Benchmark for SmI3 (R-3)

### Density
| source | value | notes |
|---|---|---|
| r2SCAN+rVV10 | 4.99 g/cm³ | calculated |
| measured | 5.1 g/cm³ | - |

### Formation energy
| source | value | notes |
|---|---|---|
| r2SCAN+rVV10 | -1.619 eV/atom | calculated |
| measured | -153.4 kcal/mol, or -1.663 eV/atom | formation enthalpy, 298 K |
| measured | -648 kJ/mol, or -1.68 eV/atom | formation enthalpy, 298 K |
| measured | -148.2 kcal/mol, or -1.607 eV/atom | formation enthalpy, 298 K |